Simulation summary

[r²SCAN with semicore states] reduced-density amorphous InGaZnO4 (ρ = 5.53 g cm⁻³), O atom (bonded to 1 In and 2 Ga at 1.84 to 2.50 Å), quenched, defect-free, sample ID 6 (remark: such values missed their lab check; a learned potential made the glass; the sign means little, as η is near 1): quadrupole coupling C_Q of ¹⁷O = -4.94 MHz